Computed values

When interstitial O in HfO2 (Pca21) (net spin 1 μB at charge +1 and 0 μB at charge 0) is calculated with HISS (remark: one charge is never the lowest (negative U); such values missed their lab check), the emission width at 0 K (electron capture at charge +1) is 0.58 eV.
We ran binary-encounter-Bethe (BEB) theory on G0W0 levels//ωB97X-D3(BJ) on gaseous SnEt (name: ethyltin) (remark: not checked against measurements) and found that its total electron-impact ionization cross section at 8 eV is 0.449 Å², its total electron-impact ionization cross section at 10 eV is 1.38 Å², its total electron-impact ionization cross section at 12 eV is 2.31 Å², its total electron-impact ionization cross section at 15 eV is 3.85 Å², its total electron-impact ionization cross section at 20 eV is 6.53 Å² and its total electron-impact ionization cross section at 30 eV is 9.68 Å².
We ran harmonic transition-state theory on r²SCAN+rVV10//rev-vdW-DF2 on the reaction AlI3* → AlI2* + I* on Al-terminated γ-TiAl(110) precovered with 8.8 CH3 per nm² (1.37 nm² cell) (remark: the same calculation in rev-vdW-DF2 missed its lab check on clean surfaces' barriers; the layer has a lower arrangement that the search missed; the barrier may be too high, as the path starts above the reactants' lowest state; the saddle has no imaginary mode on a rigid slab; the surface itself rearranges; the search may have missed a lower arrangement of the layer; may include a further rebuilding of the surface; the layer is metastable; the slab's lower magnetic state isn't used; may be too fast, as any rise to the separated fragments isn't counted) and found that its log10 of the reaction probability per collision from the gas (300 °C, if the layer doesn't block it) is -1.5.
When a Ga atom (bonded to 5 O; 3.51 Å from the defect) at an O vacancy (charge 0; the missing O was bonded to 3 Ga; nearest metals Ga at 1.5 Å, Ga at 1.6 Å, Ga at 2.3 Å, Ga at 3.4 Å and Ga at 3.4 Å) in amorphous GaZnO_x (Ga/Zn = 5/1) is calculated with LAK on r²SCAN geometries (remark: such values missed their lab check; a learned potential made the glass), the quadrupole coupling C_Q of ⁷¹Ga is 13.1 MHz.
We ran rev-vdW-DF2 on the band of the Hf-O stretch of OH bonded to Hf (mixed with the bend of OH bonded to Hf; the 2nd highest in wavenumber of 3 such; one mode per cell) at the reacting site after the step O-HfCl(OH)2* + H2O → O-Hf(OH)3* + HCl (earlier: HfCl4 binds at O-H and loses Cl as HCl, then H2O replaces the grafted group's Cl with OH, releasing HCl (twice)) on α-cristobalite SiO2(101) with 4.9 single silanols per nm² (1.6 nm² cell) (remark: such values missed their lab check in r2SCAN+rVV10; the product may have lower forms) and found that its harmonic wavenumber is 610 cm-1.
We ran rev-vdW-DF2 on Si3H8 adsorbed on Si-terminated Mo3Si(110) precovered with 5.9 I per nm² (A = 1.35 nm²) (remark: a rough estimate, and no saddle) and found that its energy to press the molecule through the layer, relative to the gas is 0.75 eV.
When the Co(CH2CHCH2)(CO)3* → Co(CO)3* + CH2CHCH2* step on a mixed Co/Si-terminated CoSi(100) slab carrying 5.1 co-adsorbed CH3 per nm² (A = 1.56 nm²) is calculated with harmonic transition-state theory on rev-vdW-DF2 (remark: this method missed its lab check on clean surfaces' barriers; the barrier may be too high, as the path starts above the reactants' lowest state; may be too fast, as any rise to the separated fragments isn't counted), the log10 of the forward rate constant in s⁻¹ (200 °C) is -4.6, the log10 of the forward rate constant in s⁻¹ (300 °C) is -1.6, the log10 of the forward rate constant in s⁻¹ (400 °C) is 0.6 and the log10 of the reaction probability per collision from the gas (300 °C, if the layer doesn't block it) is -10.6.
When an O atom (bonded to 4 Zn; 3.29 Å from the defect) at an O vacancy holding one H (charge +1; as H on metal; the missing O was bonded to 2 In and 2 Zn; nearest metals Zn at 1.9 Å, Zn at 2.2 Å, In at 2.4 Å, In at 2.4 Å and Zn at 3.1 Å) in amorphous In-Zn oxide (In:Zn = 1:3) is calculated with HSE06 on r²SCAN geometries (remark: such values missed their lab check; a learned potential made the glass), the quadrupole coupling C_Q of ¹⁷O is -2.58 MHz.
We ran r²SCAN+rVV10 on a single sulfur atom on the (100) face of tungsten (remark: the slab's magnetism may be an artefact) and found that its distance to the nearest W atom (at its lowest site) is 2.52 Å, its height above the clean surface's outermost atom (at its lowest site) is 1.15 Å, its Bader charge (at its lowest site) is -1.08 e and its magnitude of its Hirshfeld spin moment (at its lowest site) is 0.00 μB.
When the metal atom (of those within 4 Å) whose 1s level changes most at interstitial H (charge +1) in amorphous-phase InGaZnO4 is calculated with LAK ΔSCF on r²SCAN geometries (remark: not checked against measurements; a learned potential made the glass; some sites aren't minima in HSE06; some sites include a lasting rearrangement of the glass), the scatter (1σ) of the core-level Zn 2p binding-energy shift (over 27 sites where that is Zn) is 0.33 eV.
We ran ωB97M-V//ωB97X-D3(BJ) on the homogeneous gas-phase abstraction Rh(η5-C5H4Et)(CO)2 + CH3 → Rh(cyclo[C(CHCH3)CHCHCHCH])(CO)2 + CH4 (remark: this method missed its lab check on activation energies) and found that its activation enthalpy at 298 K (from separated reactants, doublet path) is 37.2 kJ/mol.
We ran HSE06 on a boron–beryllium defect pair (B(Si)–Be(Si)) in 4H-SiC (#186) (lowest-energy configuration for each charge state) (remark: not checked against measurements) and found that its relaxation volume (charge -1, Fermi level at the valence band top) is -5.8 Å³, its relaxation volume (charge -1, Fermi level at the conduction band bottom) is -6.1 Å³, its slope of the formation energy with tensile biaxial strain in the (001) plane (charge -1, Fermi level at the valence band top) is 201 meV/%, its slope of the formation energy with tensile strain under uniaxial stress along [100] (charge -1, Fermi level at the valence band top, minimum over orientations) is 49 meV/% and its slope of the formation energy with tensile strain under uniaxial stress along [100] (charge -1, Fermi level at the valence band top, maximum over orientations) is 110 meV/%.
When a bilayer of ZrSSe (S-Zr-Se from the bottom) on ZrSSe (Se-Zr-S from the bottom) sliding from AcB CaB to AcB AbC stacking (stacking listed bottom to top, anions in uppercase) is calculated with rev-vdW-DF2 (remark: not checked against measurements), the lattice constant (fixed at the lone layer's) is 3.713 Å, the change in the electrostatic potential step (vacuum above minus below) is 37.6 mV, the switchable 2D polarization (half the magnitude of the change in the vertical dipole per area) is 0.167 pC/m, the 2D elastic constant C11 of one layer is 71.9 N/m and the 2D elastic constant C12 of one layer is 14.2 N/m.
We ran LAK on r²SCAN geometries on a Zn atom (bonded to 4 O; 3.16 Å from the defect) at interstitial H (charge -1; as H on metal; nearest metals In at 1.8 Å, In at 1.9 Å, Zn at 2.9 Å, Zn at 3.0 Å and Zn at 3.2 Å) in amorphous InZnO_x (In/Zn = 1/1) (remark: such values missed their lab check; a learned potential made the glass; usually not the lowest form at this charge; the sign means little, as η is near 1) and found that its quadrupole coupling C_Q of ⁶⁷Zn is 24.6 MHz.
We ran binary-encounter-Bethe (BEB) theory on G0W0 levels//ωB97X-D3(BJ) on gaseous GaMe2(iPr) (name: isopropyldimethylgallium) (remark: not checked against measurements) and found that its total electron-impact ionization cross section at 70 eV is 19.0 Å², its total electron-impact ionization cross section at 100 eV is 18.4 Å², its total electron-impact ionization cross section at 200 eV is 14.6 Å², its total electron-impact ionization cross section at 500 eV is 8.74 Å² and its total electron-impact ionization cross section at 1000 eV is 5.39 Å².
When the band of the rock of CH3 bonded to C (mixed with the wag of CH2 bonded to C and Ir; the 2nd highest in wavenumber of 3 such; 2 modes per cell) at the reacting site after the step ZnEt* → Zn* + Et* (earlier: ZnEt2 dissociates at its bond to Et) on clean Ir(111) (simulation cell of 1.0 nm²) is calculated with r²SCAN+rVV10 (remark: noisy force constants; the product may have lower forms), the share of the named motion in the band is 67 %.
When palladium at the aluminum position (Pd(Al)) in rhombohedral perovskite LaAlO3 is calculated with DD-RSH-CAM (remark: a charge may not be stable), the emission width at 300 K (hole capture at charge -1) is 0.80 eV.
We ran G0W0@ωB97X-D3(BJ)//ωB97X-D3(BJ) on gaseous TeH(hmds) (name: (bis(trimethylsilyl)amido)hydridotellurium) (remark: not checked against measurements) and found that its binding energy of occupied level 14 (counted from the highest, with levels of like energy grouped) is 16.4 eV, its binding energy of occupied level 15 (counted from the highest, with levels of like energy grouped) is 19.3 eV, its binding energy of occupied level 16 (counted from the highest, with levels of like energy grouped) is 21.9 eV, its binding energy of occupied level 17 (counted from the highest, with levels of like energy grouped) is 22.7 eV and its binding energy of occupied level 18 (counted from the highest, with levels of like energy grouped) is 25.3 eV.
When Si2H6 adsorbed on Ni/Si-terminated NiSi(111) precovered with 1.9 dmap per nm² (1.54 nm² cell, dmap: 1-dimethylamino-2-propoxide) is calculated with r²SCAN+rVV10//rev-vdW-DF2 (remark: the layer has a lower arrangement that the search missed; a rough estimate, and no saddle), the energy to press the molecule through the layer, relative to the gas is 0.54 eV.
We ran a mean-field microkinetic model on rev-vdW-DF2 (worse than guessing on published processes) on thermal ALD of Ru on Ru(10-11) from Ru(dmbd)(CO)3, then O3, then H2 (doses: 10 Pa for 2 s then 100 Pa for 10 s then 100 Pa for 10 s, with 5 s purges, dmbd: 2,3-dimethylbutadiene) (remark: this model missed its lab check; the precursor already loosens a ligand as it lands; the model has no sink for the precursor's carbon, so any that stays limits growth; saturation is unsure, as dense layers rebuild the surface; self-limited growth; the cycles swing, perhaps falsely, and their mean is taken) and found that its net Ru growth per cycle (200 °C) is 1.4 atoms/nm².
We ran r²SCAN on C on Ga's site at the As core of the perfect 60° dislocation in GaAs (F-43m) (Burgers vector 1/2⟨110⟩, line along ⟨110⟩, glide plane (111), core structure: glide set, with a 5/7 ring and a single period, one defect per 16.0 Å of line) (remark: not checked against measurements) and found that its transition level above the bulk valence band (+1/0, in the bulk) is 0.85 eV.
We ran ωB97M-V without VV10//ωB97X-D3(BJ) on gaseous V(O)Et3 (name: triethyloxovanadium) and found that its dipole moment is 2.67 D.
When a carbon–lithium defect pair (C(N)–Li(Al)) in wurtzite AlN (net charge 0, electron spin 1/2, roughly Cs local symmetry) is calculated with DD-PBE0 on HSE06 geometries (remark: this charge is never the stable one), the net spin on all the Al atoms is 0.15 electrons, the net spin on all the C atoms is 0.59 electrons, the net spin on all the Li atoms is 0.00 electrons and the net spin on all the N atoms is 0.26 electrons.
We ran r²SCAN on interstitial H in alpha-quartz GeO2 (P3121) (net spin 0 μB at charge +1 and 1 μB at charge 0) (remark: one charge is never the lowest (negative U); from an extrapolated curve; such barriers missed their lab check, and real ones can be far lower) and found that its classical capture barrier from the configuration-coordinate curves (electron capture at charge +1) is 0.48 eV, its Marcus capture barrier (electron capture at charge +1) is 0.48 eV and its Marcus capture barrier (hole capture at charge 0) is 0.55 eV.
When a 4-atom Sn cluster on bare WC(0001), ending in W (unreacted with the surface) is calculated with r²SCAN+rVV10 (remark: this method missed its lab check; a larger cell may hold a lower, longer shape), the energy of the heaped or upright form less the flat-lying form is 1.63 eV.
When Pd on Ga's site in beta-Ga2O3 (C2/m) (on the Ga site with 6 O neighbours at a mean 2.00 Å, net spin 0 μB at charge +1 and 1 μB at charge 0) is calculated with HSE06 (remark: such barriers missed their lab check, and real ones can be far lower), the Marcus capture barrier (electron capture at charge +1) is 0.06 eV.
When chlorine grain-boundary diffusion along the CSL Σ5 (310)[001] symmetric tilt boundary in face-centred cubic silver is calculated with RPBE (remark: the same calculation in r2SCAN missed its lab check), the migration barrier of the pair of substitutional Cl and a vacancy on Ag sites (along [001]) is 0.63 eV, the migration barrier of the pair of substitutional Cl and a vacancy on Ag sites (along [1-30]) is 0.76 eV, the migration barrier of the Cl interstitial or interstitialcy (along [001]) is 0.37 eV and the migration barrier of the Cl interstitial or interstitialcy (along [1-30]) is 0.57 eV.
When the band of the bend of OH bonded to three La (mixed with the bend of OH bonded to Hf and two La; the 2nd highest in wavenumber of 3 such; 2 modes per cell) at the reacting site after the step O-H* + HfCl4 → O-HfCl3* + HCl on hydroxylated h-La2O3(0001) (10.0 OH nm⁻²) (simulation cell of 1.2 nm²) is calculated with PBEsol (remark: not checked against measurements; one of several forms of this termination; the product may have lower forms; rough, from few k-points), the infrared intensity (per cell, summed over both in-plane directions) is 150 km/mol.
We ran r²SCAN on r²SCAN+rVV10 geometries on a surface Si atom (bonded to 3 N, and to N of the adsorbate; 0.2 Å below the adsorbate-free surface's top heavy atom; one of 2 alike) beside reacted Ta(NMe2)5 (split into C8H23N4Ta (on N and Si), H (on N) and C2H6N (on Si)) on pristine (0001) facet of β-phase Si3N4 (adsorbate coverage of 0.67 per nm²) (remark: the surface is metastable, as it has a lower form; other products may be lower) and found that its Bader charge of Si (ground state) is 3.04 e, its Bader charge of Si (with the core hole, counting its charge) is 2.91 e and its range of the initial-state Si 2p3/2 shifts over the like atoms (highest less lowest) is 0.24 eV.
We ran r²SCAN+rVV10 on a t-HfO2 (101) slab in vacuum (P42/nmc, 6 cation layers) (hkl with respect to a = 3.6 Å, b = 3.6 Å, c = 5.2 Å, bare surfaces, 1 Al on Hf sites and 1 interstitial H per 45 Å² supercell, dopants in the first cation layer) (remark: not checked against measurements; includes the doped film's leaving its phase) and found that its mean change on doping in the bond vectors of cation layer 1 (counted from the face near the dopants) is 0.64 Å, its mean change on doping in the bond vectors of cation layer 2 (counted from the face near the dopants) is 0.52 Å, its mean change on doping in the bond vectors of cation layer 3 (counted from the face near the dopants) is 0.47 Å, its mean change on doping in the bond vectors of cation layer 4 (counted from the face near the dopants) is 0.48 Å, its mean change on doping in the bond vectors of cation layer 5 (counted from the face near the dopants) is 0.49 Å and its mean change on doping in the bond vectors of cation layer 6 (counted from the face near the dopants) is 0.50 Å.
When the aqueous-phase reaction of HF with SiH(SiH3)2-SiH3 (Si cluster model) that breaks the Si-Si bond (6 additional explicit water molecules, 1 M etchant, direct pathway without adduct formation) is calculated with ωB97M-V/C-PCM//B3LYP-D4 (remark: this method missed its lab check), the Gibbs energy barrier at 25 °C (largest rise from the reactants or any minimum reached first) is 128.0 kJ/mol and the log10 of the Eyring rate per bond in s⁻¹ (25 °C, 1 mol/L of etchant) is -9.6.
We ran optB88-vdW//rev-vdW-DF2 on CH3CHO adsorbed on Ni(111) (remark: the same calculation in rev-vdW-DF2 missed its lab check on binding energies) and found that its harmonic free energy of adsorption at 10 Pa (200 °C) is 0.44 eV, its harmonic free energy of adsorption at 10 Pa (300 °C) is 0.71 eV and its harmonic free energy of adsorption at 10 Pa (400 °C) is 0.98 eV.